[r2SCAN] Cu2NiZr3 (Cmmm): NN Zr–Ni separation = 2.72 Å, NN Zr–Cu separation = 2.76 Å